formula  space group  case  method  remark  result
Si-I  -  substitutional Tl, charge -1, no free-carrier scattering, 1e20 defects/cm³  PBEsol (partly with r2SCAN force constants) + T-matrix and Boltzmann transport  the same calculation in r2SCAN missed its lab check on dopants that give free carriers  phonon thermal conductivity at 300 K with the defect's mass mismatch but unchanged force constants 49.7 W/(m·K); LTC at 300 K with the defect modelled solely by changes in interatomic force constants 97.9 W/(m·K)
wurtzite AlN  P6$_3$mc  substitutional Ir on the Al site, charge +2, no free-carrier scattering, averaged over directions  PBEsol (partly with r2SCAN force constants) + T-matrix and Boltzmann transport  the same calculation in r2SCAN missed its lab check on dopants that give free carriers; the defect's scattering is probably a little low; from a small supercell, whose images affect the defect strongly  lattice contribution to the thermal conductivity at 300 K with 1 × 10¹⁷ defects per cm³ 309 W/(m·K); 300 K lattice thermal conductivity at a defect density of 1E18 cm-3 287 W/(m·K); phonon thermal conductivity at 300 K and a defect density of 1 × 10¹⁹ cm⁻³ 214 W/(m·K); κ$_{ph}$ (T = 300 K, N$_{def}$ = 1 × 10²⁰ cm⁻³) 89.4 W/(m·K); κ$_{lat}$(300 K) at a defect concentration of 1×10²¹ cm⁻³ 21.1 W/(m·K)